First-principles data

formula	space group	case	method	remark	result
boron nitride	P3m1	Be replacing B (site 1 of 2), doped with 25% beryllium and biaxially strained by +1% in the (0001) plane	LDA	doubtful	net spin moment of the cell 0.406 μB; largest spin moment on one atom 0.136 μB
ordered Ge$_{1.5}$Si$_{1.5}$N$_{4}$	P$\bar{6}$	O replacing N (next to 3 Ge), 6.25% O-doped	PBE+D3(BJ)	doubtful	net spin moment of the cell 0.279 μB; largest spin moment on one atom 0.035 μB
tungsten disulfide	P6$_{3}$/mmc	Bi replacing S, 1-in-16 replacement	PBE+D3(BJ)	doubtful: the moment doesn't fit the electron count, so bands are partly filled on this k-mesh	net spin moment of the cell 0.825 μB; largest spin moment on one atom 0.111 μB
lanthanum metaphosphate	C222$_{1}$	N replacing O (site 4 of 5), 1-in-18 replacement	PBEsol+D3	-	net spin moment of the cell 1 μB
Al4GeO8	C2/m	neutral Al vacancy (4-fold site), 26-atom cell	r2SCAN+D3(BJ)	-	net spin moment of the cell 3 μB; largest spin moment on one atom 0.680 μB
Si3Ge2Sn	P3m1	As substituting for Ge (next to 4 Si), under +1% of biaxial strain in the (0001) plane (on the ordered crystal's own axes), 1 in 8	MS2	doubtful	net spin moment of the cell 0.323 μB; largest spin moment on one atom 0.021 μB
2H-tungsten diselenide	-	neutral W vacancy defect, 24-atom supercell	GGA-PBEsol	doubtful: the moment doesn't fit the electron count, so bands are partly filled on this k-mesh	net spin moment of the cell 0.741 μB; largest spin moment on one atom 0.111 μB
ZnBe$_{3}$O$_{4}$	I$\bar{4}$2m	Li replacing Be (site 1 of 2), +0.5% biaxial strain in the (001) plane, 1/15 doping	PBE+D3(BJ)	-	net spin moment of the cell 1 μB; largest spin moment on one atom 0.109 μB
ordered Cd$_{0.5}$Zn$_{0.5}$O	P3m1	N replacing O (next to 1 Cd and 3 Zn), 5.56% N-doped	RPBE	doubtful	net spin moment of the cell 1 μB; largest spin moment on one atom 0.538 μB
SnSSe	P3m1	P replacing S (site 3 of 3), 1-in-12 replacement	LDA	doubtful: the moment doesn't fit the electron count, so bands are partly filled on this k-mesh	net spin moment of the cell 0.845 μB; largest spin moment on one atom 0.129 μB
wurtzite aluminum nitride	-	Ge replacing Al, -1.5% biaxial strain in the (0001) plane, 1/18 doping	PBEsol+D3(BJ)	-	net spin moment of the cell 0.926 μB; largest spin moment on one atom 0.161 μB
SiGe$_{2}$N$_{4}$	P2$_{1}$/m	Ga replacing Si, 1-in-4 replacement	GGA-PBE	doubtful: the moment doesn't fit the electron count, so bands are partly filled on this k-mesh	net spin moment of the cell 0.778 μB; largest spin moment on one atom 0.173 μB